At the GGA-PBEsol level, Br_Se (4-fold site) in Ba2Fe4S3Se3 [Amm2] (1 in 6) (remark: doubtful) shows a b of 8.669 Å and an atomic volume change ΔΩ/Ω0 of 7.937 %.
According to r2SCAN+rVV10, a sheet of Sb4Se3S3 [P2/m] (2 layers) has an ionization potential of 5.7 eV.
According to GGA-PBE, AuCu3-type LaSn3 has a density of electronic states g(E) within roughly 0.2 eV on either side of the Fermi level of 0.619 states/eV per atom.
According to PBE+D3(BJ), a freestanding sheet of ordered Hf0.5Zr0.5S2 [P2/m] (2 layers) has a cleavage energy of 0.4 J/m^2.
According to GGA-PBEsol, ordered FeTe0.5S1.5 [Pm] has a mixing energy relative to FeTe2 and FeS2 in the Pnnm structure of 103.3 meV atom⁻¹.
At the PET-MAD-S 1.6+D3(BJ) (machine-learned potential) level, a freestanding sheet of AlCl3 [C2/m] (1 layer) shows a cleavage energy of 0.2 J/m^2.
At the GGA-PBEsol level, GeSi2C2Sn(11-20) [P3m1] (3.5 Å film) shows a calculated band-gap energy of 0.6 eV.
According to GGA-PBE, ordered Si0.5Ge2.5N4 [I-4] has a ρ_calc of 5.294 g cm⁻³, an average nearest-neighbor distance ⟨dNN⟩ of 1.819 Å, a unit-cell parameter a of 6.830 Å, a lattice constant c of 6.767 Å, a mean separation ⟨d⟩ between germanium and its 4 closest neighbors of 1.862 Å and a mean separation ⟨d⟩ between silicon and its 4 closest neighbors of 1.765 Å.
At the LDA level, orthorhombic PtSi(010) (7.3 Å film) shows a density of electronic states g(E) within roughly 0.2 eV on either side of the Fermi level of 0.385 states/eV per atom.
At the GGA-PBE level, Cu2ZnSiSe4 [I-4] shows a ρ_calc of 5.088 g cm⁻³, an average nearest-neighbor distance ⟨dNN⟩ of 2.381 Å and a mean separation ⟨d⟩ between zinc and its 4 closest neighbors of 2.480 Å. In the lab, Cu2ZnSiSe4 (orthorhombic wurtz-stannite, Pmn21) shows a density of 5.25 g/cm³ (calculated from X-ray cell).
According to SCAN, Co6Ni2SiGe3 [Pm] has a net magnetic moment μ of 0.4 μB/atom.
At the PET-OMat-S (machine-learned potential) level, the (100) surface of RuCuAl4 [I422] (11.9 Å film) shows a surface energy of 1.6 J/m^2.
According to LDA, a freestanding sheet of beta-GaS [P63/mmc] (2 layers) has an ionization potential of 6.1 eV. As measured, GaS (P63/mmc) has an ionisation energy of 6.5 eV.
At the GGA-PBEsol level, K at a substitutional site in rubidium (Rb) [Im3̄m, no. 229] (1 in 32) shows a density of electronic states g(E) within roughly 0.4 eV on either side of the Fermi level of 0.900 states/eV per atom.
According to GGA-PBE, CaCdSn [P31m] has a density of electronic states g(E) within roughly 0.4 eV on either side of the Fermi level of 0.149 states/eV per atom.
At the r²SCAN level, W substituting for Ta (site 4 of 4) in Ta3S2 [Aem2] (1 in 24) (remark: doubtful: it includes the strain energy of another functional's geometry) shows a substitution energy of 1.4 eV.
At the LDA level, Bi_Sb (4-fold site) in B2AlAsSb2 [P3m1] (1 in 8) shows a calculated largest eigenvalue gap in the neighborhood of the Fermi level of 0.532 eV and a calculated energy of the lowest unoccupied state relative to the highest occupied state of 0.532 eV.
According to GGA-PBEsol, neutral Hg_Se (site 2 of 2) in Hg6SSe2Te3 [P3m1] (36-atom cell) has a calculated energy of the lowest unoccupied state relative to the highest occupied state of 0.000 eV.
According to GGA-PBEsol, neutral Pb_Se in ordered PbS0.5Se0.5 [R-3m] (28-atom cell) (remark: doubtful) has a net magnetic moment of the simulation cell (spin only) of 0.189 Bohr magnetons and a max. atomic spin moment ms of 0.030 Bohr magnetons.
According to GGA-PBEsol, the (001) surface of Ta [Im-3m] (6.6 Å film) has a density of electronic states g(E) within roughly 0.2 eV on either side of the Fermi level of 1.289 states/eV per atom.
At the r²SCAN level, V substituting for Ti (site 3 of 3) in HfTi3C2N2 [Pm] (1 in 12) shows a density of electronic states g(E) within roughly 0.4 eV on either side of the Fermi level of 0.317 states/eV per atom.
At the GGA-PBE level, Ca3CdC4O12 [P-1] shows an electron effective mass m* of 1.12 m_0.
According to optB88-vdW, NbSn3S6Se2 [P-3m1] has a density of electronic states g(E) within roughly 0.4 eV on either side of the Fermi level of 0.241 states/eV per atom.
According to PW91, HInO2(100) [Pmn21] (6.7 Å film) has an electron affinity (EA) of 4.9 eV.